Calculated properties

Calculations on hole-type charge carriers in KLiSi$_2$O$_5$ (P2$_1$) with r2SCAN+SOC (remark: The holes are so heavy that they may hop rather than move in bands, which the calculation assumes) yield an absolute Seebeck coefficient S(T = 300 K) at doping level N = 1e+18 cm⁻³ of 813 μV K⁻¹, an absolute Seebeck coefficient S(T = 300 K) at doping level N = 1e+19 cm⁻³ of 614 μV K⁻¹, an absolute Seebeck coefficient S(T = 300 K) at doping level N = 1e+20 cm⁻³ of 416 μV K⁻¹ and an absolute Seebeck coefficient S(T = 300 K) at doping level N = 1e+21 cm⁻³ of 215 μV K⁻¹.

With HSE06+SOC, we obtain for hole-type charge carriers in Sr$_4$ZrN$_4$ (P-1) an absolute Seebeck coefficient S(T = 300 K) at doping level N = 1e+18 cm⁻³ of 610 μV K⁻¹, an absolute Seebeck coefficient S(T = 300 K) at doping level N = 1e+19 cm⁻³ of 413 μV K⁻¹, an absolute Seebeck coefficient S(T = 300 K) at doping level N = 1e+20 cm⁻³ of 224 μV K⁻¹ and an absolute Seebeck coefficient S(T = 300 K) at doping level N = 1e+21 cm⁻³ of 70 μV K⁻¹.

With HSE06+SOC, we obtain for electron carriers in Mg$_6$SeS$_5$ (C2/m) an absolute Seebeck coefficient S(T = 300 K) at doping level N = 1e+18 cm⁻³ of -449 μV K⁻¹, an absolute Seebeck coefficient S(T = 300 K) at doping level N = 1e+19 cm⁻³ of -255 μV K⁻¹, an absolute Seebeck coefficient S(T = 300 K) at doping level N = 1e+20 cm⁻³ of -93 μV K⁻¹ and an absolute Seebeck coefficient S(T = 300 K) at doping level N = 1e+21 cm⁻³ of -25 μV K⁻¹.

With HSE06+SOC, we obtain for electron carriers in PbSe (Cmcm) an absolute Seebeck coefficient S(T = 300 K) at doping level N = 1e+18 cm⁻³ of -432 μV K⁻¹, an absolute Seebeck coefficient S(T = 300 K) at doping level N = 1e+19 cm⁻³ of -244 μV K⁻¹, an absolute Seebeck coefficient S(T = 300 K) at doping level N = 1e+20 cm⁻³ of -116 μV K⁻¹ and an absolute Seebeck coefficient S(T = 300 K) at doping level N = 1e+21 cm⁻³ of -45 μV K⁻¹.

With r2SCAN+SOC, we obtain for holes in CuAuAl2Te4 (I-4) an absolute Seebeck coefficient S(T = 300 K) at doping level N = 1e+18 cm⁻³ of 453 μV K⁻¹, an absolute Seebeck coefficient S(T = 300 K) at doping level N = 1e+19 cm⁻³ of 266 μV K⁻¹, an absolute Seebeck coefficient S(T = 300 K) at doping level N = 1e+20 cm⁻³ of 113 μV K⁻¹ and an absolute Seebeck coefficient S(T = 300 K) at doping level N = 1e+21 cm⁻³ of 40 μV K⁻¹.

Calculations on electron carriers in TlSe-type TlS with r2SCAN+SOC (remark: The undoped crystal's own electrons and holes change the coefficient by 10 μV/K or more up to 10¹⁸ per cm³ at 600 K and up to 10¹⁹ at 900 K, and the second set's often at heavier doping and lower temperature too. Those values hang on the gap, and on giving electrons and holes the same relaxation time. r2SCAN usually makes a gap too narrow. HSE06 gives these bands a gap of 1.04 eV) yield an absolute Seebeck coefficient S(T = 300 K) at doping level N = 1e+18 cm⁻³ of -472 μV K⁻¹, an absolute Seebeck coefficient S(T = 300 K) at doping level N = 1e+19 cm⁻³ of -277 μV K⁻¹, an absolute Seebeck coefficient S(T = 300 K) at doping level N = 1e+20 cm⁻³ of -111 μV K⁻¹ and an absolute Seebeck coefficient S(T = 300 K) at doping level N = 1e+21 cm⁻³ of -42 μV K⁻¹.

With HSE06+SOC, we obtain for electron carriers in BaAg$_2$Hg$_2$O$_4$ (P4/nbm) an absolute Seebeck coefficient S(T = 300 K) at doping level N = 1e+18 cm⁻³ of -346 μV K⁻¹, an absolute Seebeck coefficient S(T = 300 K) at doping level N = 1e+19 cm⁻³ of -162 μV K⁻¹ and an absolute Seebeck coefficient S(T = 300 K) at doping level N = 1e+20 cm⁻³ of -49 μV K⁻¹.

With r2SCAN+SOC, we obtain for electron carriers in Tm$_2$CdGe$_2$ (P4/mbm) (remark: The undoped crystal's own electrons and holes change the coefficient by 10 μV/K or more up to 10²¹ per cm³ at 300 K, up to 10²¹ at 600 K and up to 10²¹ at 900 K, and the second set's often at heavier doping and lower temperature too. Those values, of which some even have their sign reversed, hang on the overlap, and on giving electrons and holes the same relaxation time. r2SCAN can close a real gap. In the DFT code and without spin-orbit coupling, HSE06 gives these bands no gap) an absolute Seebeck coefficient S(T = 300 K) at doping level N = 1e+18 cm⁻³ of 0 μV K⁻¹, an absolute Seebeck coefficient S(T = 300 K) at doping level N = 1e+19 cm⁻³ of 0 μV K⁻¹, an absolute Seebeck coefficient S(T = 300 K) at doping level N = 1e+20 cm⁻³ of 0 μV K⁻¹ and an absolute Seebeck coefficient S(T = 300 K) at doping level N = 1e+21 cm⁻³ of 2 μV K⁻¹.

Calculations on holes in Ag3PSe4 (Pmn21) with HSE06+SOC yield an absolute Seebeck coefficient S(T = 300 K) at doping level N = 1e+18 cm⁻³ of 606 μV K⁻¹, an absolute Seebeck coefficient S(T = 300 K) at doping level N = 1e+19 cm⁻³ of 409 μV K⁻¹, an absolute Seebeck coefficient S(T = 300 K) at doping level N = 1e+20 cm⁻³ of 219 μV K⁻¹ and an absolute Seebeck coefficient S(T = 300 K) at doping level N = 1e+21 cm⁻³ of 72 μV K⁻¹.

With r2SCAN+SOC, we obtain for electron carriers in Mg$_2$WO$_5$ (Cmcm) an absolute Seebeck coefficient S(T = 300 K) at doping level N = 1e+18 cm⁻³ of -555 μV K⁻¹, an absolute Seebeck coefficient S(T = 300 K) at doping level N = 1e+19 cm⁻³ of -358 μV K⁻¹, an absolute Seebeck coefficient S(T = 300 K) at doping level N = 1e+20 cm⁻³ of -174 μV K⁻¹ and an absolute Seebeck coefficient S(T = 300 K) at doping level N = 1e+21 cm⁻³ of -50 μV K⁻¹.

With r2SCAN+SOC, we obtain for hole-type charge carriers in YCu$_4$In (F-43m) (remark: The undoped crystal's own electrons and holes change the coefficient by 10 μV/K or more up to 10²⁰ per cm³ at 300 K, up to 10²¹ at 600 K and up to 10²¹ at 900 K, and the second set's often at heavier doping and lower temperature too. Those values hang on the overlap, and on giving electrons and holes the same relaxation time. r2SCAN can close a real gap. HSE06 gives these bands no gap) an absolute Seebeck coefficient S(T = 300 K) at doping level N = 1e+18 cm⁻³ of 13 μV K⁻¹, an absolute Seebeck coefficient S(T = 300 K) at doping level N = 1e+19 cm⁻³ of 17 μV K⁻¹, an absolute Seebeck coefficient S(T = 300 K) at doping level N = 1e+20 cm⁻³ of 46 μV K⁻¹ and an absolute Seebeck coefficient S(T = 300 K) at doping level N = 1e+21 cm⁻³ of 57 μV K⁻¹.

Calculations on holes in Hg2GeO4 (Fddd) with HSE06+SOC yield an absolute Seebeck coefficient S(T = 300 K) at doping level N = 1e+18 cm⁻³ of 732 μV K⁻¹, an absolute Seebeck coefficient S(T = 300 K) at doping level N = 1e+19 cm⁻³ of 534 μV K⁻¹, an absolute Seebeck coefficient S(T = 300 K) at doping level N = 1e+20 cm⁻³ of 341 μV K⁻¹ and an absolute Seebeck coefficient S(T = 300 K) at doping level N = 1e+21 cm⁻³ of 168 μV K⁻¹.

Calculations on electron carriers in In$_2$SiTe$_6$ (C2/c) with HSE06+SOC yield an absolute Seebeck coefficient S(T = 300 K) at doping level N = 1e+18 cm⁻³ of -544 μV K⁻¹, an absolute Seebeck coefficient S(T = 300 K) at doping level N = 1e+19 cm⁻³ of -348 μV K⁻¹, an absolute Seebeck coefficient S(T = 300 K) at doping level N = 1e+20 cm⁻³ of -164 μV K⁻¹ and an absolute Seebeck coefficient S(T = 300 K) at doping level N = 1e+21 cm⁻³ of -32 μV K⁻¹.

With r2SCAN+SOC, we obtain for hole-type charge carriers in CaMgSi (Pnma) (remark: The undoped crystal's own electrons and holes change the coefficient by 10 μV/K or more up to 10¹⁸ per cm³ at 300 K, up to 10¹⁹ at 600 K and up to 10²⁰ at 900 K, and the second set's often at heavier doping and lower temperature too. Those values, of which some even have their sign reversed, hang on the gap, and on giving electrons and holes the same relaxation time. r2SCAN usually makes a gap too narrow. HSE06 gives these bands a gap of 0.29 eV) an absolute Seebeck coefficient S(T = 300 K) at doping level N = 1e+18 cm⁻³ of 182 μV K⁻¹, an absolute Seebeck coefficient S(T = 300 K) at doping level N = 1e+19 cm⁻³ of 190 μV K⁻¹, an absolute Seebeck coefficient S(T = 300 K) at doping level N = 1e+20 cm⁻³ of 84 μV K⁻¹ and an absolute Seebeck coefficient S(T = 300 K) at doping level N = 1e+21 cm⁻³ of 37 μV K⁻¹.

Calculations on hole-type charge carriers in Bi$_2$O$_2$Se (I4/mmm) with r2SCAN+SOC (remark: The undoped crystal's own electrons and holes change the coefficient by 10 μV/K or more up to 10¹⁸ per cm³ at 600 K and up to 10¹⁹ at 900 K, and the second set's often at heavier doping and lower temperature too. Those values, of which some even have their sign reversed, hang on the gap, and on giving electrons and holes the same relaxation time. r2SCAN usually makes a gap too narrow. HSE06 gives these bands a gap of 0.82 eV) yield an absolute Seebeck coefficient S(T = 300 K) at doping level N = 1e+18 cm⁻³ of 622 μV K⁻¹, an absolute Seebeck coefficient S(T = 300 K) at doping level N = 1e+19 cm⁻³ of 424 μV K⁻¹, an absolute Seebeck coefficient S(T = 300 K) at doping level N = 1e+20 cm⁻³ of 228 μV K⁻¹ and an absolute Seebeck coefficient S(T = 300 K) at doping level N = 1e+21 cm⁻³ of 88 μV K⁻¹.

Calculations on electron carriers in Sc$_2$O$_2$(SeO$_3$) (P2$_1$/c) with r2SCAN+SOC yield an absolute Seebeck coefficient S(T = 300 K) at doping level N = 1e+18 cm⁻³ of -608 μV K⁻¹, an absolute Seebeck coefficient S(T = 300 K) at doping level N = 1e+19 cm⁻³ of -411 μV K⁻¹, an absolute Seebeck coefficient S(T = 300 K) at doping level N = 1e+20 cm⁻³ of -221 μV K⁻¹ and an absolute Seebeck coefficient S(T = 300 K) at doping level N = 1e+21 cm⁻³ of -69 μV K⁻¹.